crystal & symmetry & case & theory & remark & E$_{f}$ [eV] \\
\hline
CeCr$_{2}$CSi$_{2}$ & P4/mmm, tetragonal & neutral carbon-on-silicon antisite, 24-atom cell, μ$_{i}$ = μ$_{i}$(pure element) & HSE06 hybrid DFT & doubtful: it includes the strain energy of another functional's geometry & 2.7 \\